Crystal, System, Functional, Remark, Energy of the transition state relative to the gas-phase reactant [eV]
the reaction Ir(acac)3* → Ir(CH3C(O)CC(CH3)O)(acac)2* + H* on Ir(111) precovered with 3.7 CO per nm², "1.61 nm² cell, acac: acetylacetonate", rev-vdW-DF2, this method missed its lab check on clean surfaces' barriers; any barrier to entering the layer is left out, -1.11
the reaction CH3CH2I* → C2H5* + I* on Mo(110) precovered with 10.7 O per nm², 1.12 nm² cell, rev-vdW-DF2, "this method missed its lab check on clean surfaces' barriers; the layer has a lower arrangement that the search missed; the barrier may be too high, as the path starts above the reactants' lowest state; the layer rearranges into a higher form than its reference, and a lower one may exist; any barrier to entering the layer is left out", -0.30
elementary step Ru(acac)2(CO)2* → Ru(CH3C(O)CHC(CH2)O)(acac)(CO)2* + H* on Ru(0001) with 5.0 O nm⁻² preadsorbed, "1.59 nm² cell, acac: acetylacetonate", r2SCAN+rVV10//rev-vdW-DF2, the same calculation in rev-vdW-DF2 missed its lab check on clean surfaces' barriers; any barrier to entering the layer is left out, -3.25
(CH3)2NNH2(ads) → CH3N(CH2)NH2(ads) + H(ads) on Me-amd-precovered (2.5 nm⁻²) Rh(111), "1.57 nm² cell, Me-amd: N,N'-dimethylacetamidinate", r2SCAN+rVV10//rev-vdW-DF2, the same calculation in rev-vdW-DF2 missed its lab check on clean surfaces' barriers; any barrier to entering the layer is left out; the slab's lower magnetic state isn't used, -0.69